{"formula": "trigonal CaMgO8S2", "sg": "P-3m1", "xc": "MACE-MPA-0+D3(BJ) (machine-learned potential)", "formation energy [eV/atom]": -2.30}
{"formula": "cubic O4SiTi", "sg": "F-43m", "xc": "r²SCAN+D3(BJ)", "formation energy [eV/atom]": -3.07}
{"formula": "trigonal CoCu9Sb2", "sg": "P-3m1", "xc": "MACE-MPA-0 (machine-learned potential)", "formation energy [eV/atom]": 0.15}
{"formula": "monoclinic CGaTi3", "sg": "C2/m", "xc": "DFT (LDA)", "remark": "doubtful: it includes the strain energy of another functional's geometry", "formation energy [eV/atom]": -0.67}